Calculated properties

* rhombohedral GeSi<sub>7</sub>N<sub>16</sub> in R-3: DFT-r2SCAN strain at the best match to GaN(0001) that keeps its symmetry 0.7 %, smallest cell that fits GaN(0001) within 2% 35 Å², strain at the best simple match to GaN(0001) that keeps its symmetry 0.7 %, strain at the best simple match to GaN(0001) 0.7 %
* rhombohedral LuScO<sub>3</sub> in R3c: DFT-r2SCAN strain at the best match to GaN(0001) that keeps its symmetry 0.5 %, smallest cell that fits GaN(0001) within 2% 26 Å², strain at the best simple match to GaN(0001) that keeps its symmetry 0.5 %, strain at the best simple match to GaN(0001) 0.5 %